Simulation summary

Ba₃As₂O₈ in R-3m, no. 166, evaluated at temperature T = 300 K
functional: DFT (r2SCAN)
phonon frequency below which 50% of the heat is carried for a grain size of 100 nm: 65 1/cm
phonon frequency below which 90% of the heat is carried for a grain size of 100 nm: 355 1/cm

Cr₂C₃N₆ in R-3c, no. 167, evaluated at temperature T = 600 K
functional: DFT (r2SCAN)
phonon frequency below which 50% of the heat is carried for a grain size of 100 nm: 118 1/cm
phonon frequency below which 90% of the heat is carried for a grain size of 100 nm: 245 1/cm

IrBa₆P₂Br₃ in C2/m, no. 12, evaluated at temperature T = 300 K
functional: r²SCAN+rVV10
phonon frequency below which 50% of the heat is carried for a grain size of 100 nm: 43 1/cm
phonon frequency below which 90% of the heat is carried for a grain size of 100 nm: 92 1/cm

SnPr₂S₅ in Pbam, no. 55, evaluated at temperature T = 600 K
functional: DFT (r2SCAN)
phonon frequency below which 50% of the heat is carried for a grain size of 100 nm: 70 1/cm
phonon frequency below which 90% of the heat is carried for a grain size of 100 nm: 168 1/cm